DFT results

Calculations on hexagonal RbIrO$_{3}$ (space group #194) with r2SCAN meta-GGA yield a magnetization M of 0.0 μ_B/atom.
With r2SCAN meta-GGA, we obtain for orthorhombic HfW$_{2}$O$_{6}$ (space group #62) a magnetization M of 0.0 μ_B/atom.